an O vacancy holding one H in amorphous In-Sn oxide (In:Sn = 5:1) (7 potential electron traps sampled, Fermi level at the conduction band bottom) was studied in HSE06 (relaxed in HSE06) (remark: a learned potential made the glass; not checked against measurements), where its share of sites whose stable charge is +1 equals 100 %. Within PBEsol + harmonic transition-state theory on rescaled r2SCAN geometries and vibrations, He interstitial migration in purple plague (Fm-3m) (He takes an Al lattice site and ejects that atom along the path, under 1 bar of He gas, ideal dilute solution with no compound formed) (remark: not checked against measurements) is found to have a log10 of the permeability in atoms/(m s) (100 °C) of -28.2, a log10 of the permeability in atoms/(m s) (400 °C) of -8.1 and a log10 of the permeability in atoms/(m s) (800 °C) of 1.2. The band of the O-H stretch of hydrogen-bonded OH bonded to two Hf (2 modes per cell) at the reacting site before the step O-H* + SiCl4 → O-SiCl3* + HCl on hydroxylated monoclinic HfO2(-111), with 2.3 terminal OH and 2.3 bridging OH per nm² (1.3 nm² cell) was studied in DFT (PBEsol) (remark: such values missed their lab check in r2SCAN+rVV10), where its harmonic wavenumber (intensity-weighted mean) equals 2684 cm-1. Within r2SCAN on HSE06 geometries, the Si-H pair (Si_Al–H_i) in θ-alumina (charge +1, spin 1/2, on the Al site with 4 O at a mean 1.77 Å, about C1 symmetry, nucleus: O with 1 Si at 1.66 Å and 2 Al at 1.91 to 1.96 Å, 2.16 Å from the atom with the most spin) (remark: this charge is never the stable one) is found to have a net spin on the atom (in its Voronoi cell) of 0.059 electrons. An O atom (bonded to 3 Ga; 3.80 Å from the defect) at an O vacancy (charge 0; the missing O was bonded to 3 Ga; nearest metals Ga at 1.6 Å, Ga at 1.6 Å, Ga at 2.9 Å, Zn at 3.7 Å and Ga at 3.7 Å) in amorphous Ga-Zn oxide (Ga:Zn = 5:1) was studied in DFT (r2SCAN) (remark: such values missed their lab check; a learned potential made the glass), where its quadrupole coupling C_Q of ¹⁷O equals 5.83 MHz and its field-gradient asymmetry η equals 0.13. Within DFT (r2SCAN), boron phosphide (F-43m) (stretched along [110], otherwise unconstrained) is found to have a volume change (at 1% tensile strain) of 0.8 %, a volume change (at 2.5% tensile strain) of 2.0 %, a volume change (at 5% tensile strain) of 3.9 %, a volume change (at 7.5% tensile strain) of 5.8 %, a volume change (at 10% tensile strain) of 7.6 % and a volume change (at 12.5% tensile strain) of 9.5 %. Within hybrid DFT (HSE06), Cd incorporated on the Si sublattice in alpha-quartz silica (P3221) (charge -1, spin 1/2, about C1 symmetry, nucleus: Si with 4 O at 1.60 to 1.62 Å, 3.51 Å from the atom with the most spin) (remark: the isotropic part lacks core polarization) is found to have a principal ²⁹Si hyperfine value (smallest in size) of 1.24 MHz, a principal ²⁹Si hyperfine value (middle in size) of 2.36 MHz and a principal ²⁹Si hyperfine value (largest in size) of 2.53 MHz. CHNH* → CH* + NH* on Al-terminated Ni2Al3(10-11) was studied in RPBE//rev-vdW-DF2 (remark: not checked against measurements), where its reaction energy (each species adsorbed separately) equals -1.32 eV. Within r2SCAN with semicore states, an O atom (bonded to 2 Ga at 1.81 to 1.82 Å) in amorphous 1:3:2 indium-gallium-zinc oxide (undefected host, quenched structure no. 8) (remark: such values missed their lab check; a learned potential made the glass) is found to have a quadrupole coupling C_Q of ¹⁷O of -4.75 MHz. the gas-phase abstraction Al(CH3CH(CH3)O)(CH3)2 + Cl → Al(CH3CH(CH3)O)(CH2)(CH3) + HCl was studied in ωB97M-V//ωB97X-D3(BJ), where its reaction enthalpy at 298 K equals -16.8 kJ/mol, its Gibbs energy of reaction at 100 °C and 1 bar equals -24.0 kJ/mol, its Gibbs energy of reaction at 200 °C and 1 bar equals -26.4 kJ/mol, its Gibbs energy of reaction at 300 °C and 1 bar equals -29.0 kJ/mol and its Gibbs energy of reaction at 400 °C and 1 bar equals -31.5 kJ/mol. Within hybrid DFT (HSE06), a regular O atom (as a self-trapping site) near the interface of amorphous HfO2 on amorphous SiO2 (at a depth of 1.1 Å in amorphous HfO2 from interface 1, 2-fold coordinated by Hf) (remark: one site in one model; a metastable level; the glass itself may hold the carrier; this method missed its lab check; includes rebonding) is found to have a vertical level above valence band of amorphous HfO2 (charge +2 to +1) of 4.95 eV, a relaxation energy after the vertical transition (charge +2 to +1) of 4.38 eV and a mass-weighted displacement ΔQ between the charge states (+2/+1) of 7.9 amu^½ Å. S incorporated on the O sublattice in bixbyite indium oxide (Ia-3) (C1 geometry, q = 0) was studied in HSE06 at r2SCAN's lattice, where its mean distance from S to 3 In neighbours (for the defect's S) equals 2.399 Å. Ni on Sc's site in cubic Sc2O3 (Ia-3) (on the 8a site with 6 O neighbours at a mean 2.12 Å) was studied in hybrid DFT (HSE06) (remark: a charge may not be stable; this method missed its lab check), where its lowest stable charge equals -2 e. The Al-O pair (Al_B–O_N) in h-boron nitride (P63/mmc) (S = 1/2 center of roughly Cs symmetry in charge state 0, lattice constants from experiment) was studied in r2SCAN on HSE06 geometries, where its net spin on all the Al atoms equals 0.26 electrons, its net spin on all the B atoms equals 0.43 electrons, its net spin on all the N atoms equals 0.25 electrons and its net spin on all the O atoms equals 0.06 electrons. Within r2SCAN+rVV10, a gain peak (mostly the symmetric Ge-H stretch of GeH3 bonded to Ge) in the infrared difference spectrum (after less before, reacting groups only, field normal to the surface, 20 cm-1 line width) of the step Ge2H6(g) → Ge2H5* + H* (at two bonded surface atoms (bare Si and bare Si)) on otherwise H-covered Si(110) (1.3 nm² cell) (remark: not checked against measurements; the product may have lower forms) is found to have an infrared intensity gained (per cell, as that of one line of the same height) of 62 km/mol. Within DFT (r2SCAN), the P-H pair (P_Si–H_i) in sinoite (disilicon dinitride oxide) (lowest formation energy configuration for each q) (remark: not checked against measurements) is found to have a lowest principal value of the elastic dipole (positive if it expands the crystal) (charge 0) of -5.5 eV, a middle principal value of the elastic dipole (positive if it expands the crystal) (charge 0) of -2.0 eV and a highest principal value of the elastic dipole (positive if it expands the crystal) (charge 0) of 3.5 eV. Within DFT (r2SCAN), an In atom (bonded to 6 O; to 5 O without the defect; 2.89 Å from the defect) at interstitial H (charge -1; as a hydroxyl; nearest metals Ga at 2.3 Å, In at 2.8 Å, In at 2.8 Å, In at 2.9 Å and Ga at 2.9 Å) in amorphous In-Ga-Zn oxide (In:Ga:Zn = 2:3:1) (remark: not checked against measurements; a learned potential made the glass; metals trap two of the electrons, and in HSE06 such forms are almost never as stable as charge +1; includes a lasting rearrangement of the glass; without the cell's charged background, about 0.2 eV higher per unit of positive charge; with the core hole its sign may differ) is found to have an initial-state In 1s binding-energy shift (relative to its element's mean in the defect-free film) of 0.11 eV and an initial-state In 1s binding-energy shift (relative to the same atom without the defect) of -0.08 eV. Within HISS, Tc on Ti's site in tetragonal SrTiO3 (I4/mcm) (net spin 1 μB at charge +2 and 2 μB at charge +1) (remark: depends on the cell's size; may include a distortion of the host itself; such values missed their lab check) is found to have a vertical emission energy if radiative (electron capture at charge +2) of 1.45 eV, a vertical photoionization energy (electron release from charge +1) of 3.51 eV, a vertical emission energy if radiative (hole capture at charge +1) of 0.55 eV and a vertical photoionization energy (hole release from charge +2) of 2.61 eV. Within r2SCAN ΔSCF on r2SCAN+rVV10 geometries, a surface Mo atom (bonded to 10 Mo, and to N of the adsorbate; 0.4 Å above the adsorbate-free surface's top heavy atom; one of 2 alike) beside intact adsorbed Mo(NtBu)2(NMe2)2 on bare Mo(110) surface (areal coverage of 0.65 per square nanometer) (remark: its lab check passed, but had no case like this; at best metastable, as a reacted form is lower) is found to have a core-level Mo 3d5/2 binding energy (from the Fermi level, calibrated to one measured line) of 228.15 eV, a core-level Mo 3d5/2 binding-energy shift (relative to the substrate's own line) of 0.26 eV, an initial-state part of the Mo 3d5/2 shift (relative to the substrate's own line) of 0.35 eV and a final-state (screening) part of the Mo 3d5/2 shift (relative to the substrate's own line) of -0.09 eV. the gas-phase oxidative addition WCp2 + H2 → WH2Cp2 was studied in transition-state theory with Eckart tunneling on PW6B95-D3(BJ)//ωB97X-D3(BJ) (remark: the same calculation in ωB97M-V missed its lab check on rates; spin-contaminated; needs a change of spin, so may be far slower; another path, which needs no crossing of spins, may set the rate; may be far slower at low pressure; strong spin-orbit coupling is left out), where its log10 of the rate constant in cm³ molecule⁻¹ s⁻¹ (100 °C, singlet path, high-pressure limit) equals -16.4, its log10 of the rate constant in cm³ molecule⁻¹ s⁻¹ (200 °C, singlet path, high-pressure limit) equals -15.2, its log10 of the rate constant in cm³ molecule⁻¹ s⁻¹ (300 °C, singlet path, high-pressure limit) equals -14.4 and its log10 of the rate constant in cm³ molecule⁻¹ s⁻¹ (400 °C, singlet path, high-pressure limit) equals -13.8. a single Au atom adsorbed at an A-type, square-microfaceted step of Pt(111) was studied in transition-state theory on RPBE with PBEsol's prefactor (remark: the same calculation in r2SCAN+rVV10 missed its lab check on barriers; only a scale, as the barrier is under 3 kT), where its rate per path of hopping on the terrace (400 °C) equals 1.1e+11 s⁻¹. Within r2SCAN ΔSCF on r2SCAN+rVV10 geometries, a surface Ta atom (bonded to H and 3 N, and to N and C of the adsorbate; level with the adsorbate-free surface's top heavy atom; one of 2 alike) beside reacted SiMe2(NMe2)2 (split into C4H12NSi (on Ta) and C2H6N (on Ta)) on bare θ-TaN(0001), ending in Ta (areal coverage of 1.12 per square nanometer) (remark: its lab check passed, but had no case like this; the surface is metastable, as it has a lower form; other products may be lower) is found to have a core-level Ta 4f7/2 binding-energy shift (relative to the substrate's own line) of -0.59 eV, an initial-state part of the Ta 4f7/2 shift (relative to the substrate's own line) of -0.18 eV and a final-state (screening) part of the Ta 4f7/2 shift (relative to the substrate's own line) of -0.41 eV. Within optB88-vdW, ZrS2 (P-3m1) (1T polytype, in shear on (0001) along [2-1-10], other stresses relaxed) (remark: the same calculation in r2SCAN+rVV10 missed its lab check; the indices depend on the axes' setting, which may be turned 180° about c from the usual one) is found to have an ideal shear strength (first peak of the true stress) of 0.51 GPa. Within r2SCAN+rVV10//rev-vdW-DF2, the dissociation of adsorbed H2O2 to adsorbed OOH and H on Ir(111) with 3.1 preadsorbed acetylacetonate ligands per nm² (1.61 nm² cell, acac: acetylacetonate) (remark: the same calculation in rev-vdW-DF2 missed its lab check on clean surfaces' barriers; the layer has a lower arrangement that the search missed; the search may have missed a lower arrangement of the layer) is found to have an activation barrier from the adsorbed reactant of 0.43 eV.